Br₂Cl₄F₆Ti₃ (C2/m, no. 12) was studied in PW91 (remark: doubtful: it includes the strain energy of another functional's geometry), where its ΔH_mix relative to TiF₂Cl₂ (Cmmm) and TiF₂Br₂ (Cmmm) equals -0.027 meV per atom.